compound & symmetry & case & functional & remark & integrated spin magnetization in the atom's Voronoi volume [electrons] \\
\hline
4H-silicon carbide & P63mc & silicon vacancy, 4H polytype, charge -3, spin 1/2, on the quasi-cubic site of Si, about Cs symmetry, nucleus: Si with 4 C at 1.83 to 1.91 Å, 1.83 Å from the atom with the most spin, mean of 2 alike & DD-PBE0 on HSE06 geometries & - & 0.007 \\
diamond cubic silicon & Fd-3m & arsenic-fluorine pair (As(Si)–F(i)), charge +1, spin 1/2, about Cs symmetry, nucleus: F with 2 Si at 1.73 to 1.84 Å, part of the defect, 1.84 Å from the atom with the most spin & DD-PBE0 on HSE06 geometries & this charge is never the stable one; probably depends on the cell's size & 0.021 \\